First-principles data

[r2SCAN+rVV10] LaRhBi2 (P4/nmm, #129), (100) face: work function = 3.64 eV
[r2SCAN] Hf3SiO8 (P-43m, #215), (100) face: surface energy = 1.65 J/m2
[AMSET without the carriers' screening of phonons (r2SCAN's bands fitted to HSE06's, with spin-orbit coupling)] rhombohedral ZnIn2S4 (R3m): mobility of electrons at 600 K by AMSET = 62 cm²/(V s), peak power factor with electrons at 600 K by AMSET = 3.1 μW/(cm K²), Seebeck coefficient with 10¹⁹ electrons per cm³ at 600 K by AMSET = -189 μV/K, peak figure of merit with electrons at 600 K for an assumed lattice = 0.16, mobility of electrons at 600 K by AMSET along the second-best axis = 62 cm²/(V s), rate at which polar phonons scatter electrons in the pure crystal at 600 K = 118.4 per ps
[HSE06] KBrO4 (Pnma) (remark: without LO-TO splitting): highest zone-center phonon frequency = 967 cm-1
[r2SCAN] K5(CN2)3 (Im-3m): net magnetic moment = 0.07 μB/atom
[Boltzmann equation in the hybrid HSE06] Pb2PtO6 (Pnnm, #58): share of the lattice thermal conductivity that is tunnelling between modes at 300 K by the Boltzmann equation in HSE06 = 1.50 %, ratio of the best direction's lattice thermal conductivity to the worst's at 300 K by the Boltzmann equation in HSE06 = 2.43, lattice thermal conductivity in its worst direction at 300 K by the Boltzmann equation in HSE06 = 8.80 W/(m K), mean width of the phonons, as a share of their frequency, at 300 K by the Boltzmann equation in HSE06 = 1.13 %, mean lattice thermal conductivity in HSE06 at 300 K = 14.6 W/(m K)
[r2SCAN] CuAgZn2 (Fm-3m): bulk modulus = 120 GPa
[the Boltzmann equation for a metal (r2SCAN, scaled by Ziman's formula, with PBEsol's spin-orbit correction)] NaHf3Te6 (P-3m1, #164): phonon-limited resistivity at 77 K by Ziman's formula in r2SCAN, with any correction for spin-orbit coupling = 33.13 μΩ cm
[strained cells' stresses (r2SCAN)] ScNbO2(SeO3)2 (P2_1/c, #14): longitudinal modulus, as AMSET was given it = 74 GPa
[PBEsol] Hg2GeSiAs4 (I-4), wavelength: 633, thickness: 10: reflectance at 633 nm = 42 %, plasmonic quality −ε1/ε2 at 633 nm = 0.00, lightness L* = 72, redness a* = -1, yellowness b* = -4, chroma C* = 4
[r2SCAN+rVV10] Ag2HgSiTeSe3 (Cm, #8): formation energy = -0.24 eV/atom
[HSE06] CuAl3As2Te2 (P-4m2, #115) (remark: or more): electron mass in HSE06, in the heaviest direction = 50 mₑ
[PBEsol, with HSE06's band energies] CaAs2O6 (P-31m, #162): acoustic phonons' share of the electrons' resistance, to the nearest 5% = 5 %, momentum relaxation time of electrons = 23 fs, electron mobility from full matrix elements, along the best axis = 99 cm²/(V s), size of the Seebeck coefficient with 10¹⁸ electrons per cm³, by that model = 350 μV/K, electrons' density-of-states mass on HSE06's bands = 0.47 mₑ, electron mobility in the basal plane, where the crystal is tetragonal, trigonal or hexagonal = 99 cm²/(V s)
[perturbation theory (r2SCAN)] chalcopyrite CuGaTe2, temperature: 600, bands: hse06, carriers: holes, doping: 19: electronic permittivity, as AMSET was given it = 11.7
[r2SCAN+rVV10] ordered Cd0.5Zn0.5Te (P-4m2, #115): volume = 31.2 Å³/atom
[r2SCAN] NaSi3BO8 (P-1): net magnetic moment = 0.00 μB/atom